DFT results

Compound; System; Functional; Remark; Result
Ru(0001) bearing 4.0 terrace F per nm²; etch step *RuF4 + *F → RuF5(g) (the Ru is an adatom, and takes F from the terrace), 1.01 nm² slab cell; rev-vdW-DF2//r2SCAN+rVV10; "not checked against measurements; its electronic state is in doubt; the initial surface has a lower form; the open-shell product is less sure"; reaction energy (to the separated products) 4.52 eV
bond-cleaving attack of water, assisted by ethylenediamine (en), on the Si–N bond of the Si3N4 cluster model Si(OH)₃-NHSiH₃ in the aqueous phase; 3 additional explicit water molecules, 1 M etchant, associative mechanism; PBE0-D3(BJ)/SMD//B3LYP-D4; this method missed its lab check; Gibbs energy of the product complex relative to the separated reactants (25 °C) -17.1 kJ/mol
monoclinic zirconia; Hᵢ defect, defect charge +1, conc. 1E20 cm-3, temp. 300 K, relaxation-time approx., w/o free-carrier scattering; PBEsol (partly with r2SCAN force constants) + T-matrix and Boltzmann transport; "the same calculation in r2SCAN missed its lab check on dopants that give free carriers; the defect's scattering is probably a little low; the host's anharmonic force constants fit less well than usual"; "phonon frequency (below which 50% of the heat is carried) 2.8 THz; phonon mean free path (below which 50% of the heat is carried) 28 nm"
first-order saddle point along the gas-phase silylation pathway from HfCl₄ + SiHCl₃ to Hf(SiCl₃)Cl₃ + HCl; via the spin-singlet route; ωB97X-D3(BJ); -; "Hf-Cl distance (breaking bond) 2.64 Å; Hf-Cl Mayer bond order (breaking bond) 0.48; H-Si distance (breaking bond) 1.98 Å; H-Si Mayer bond order (breaking bond) 0.24; Hf-Si distance (forming bond) 2.81 Å; Hf-Si Mayer bond order (forming bond) 0.48"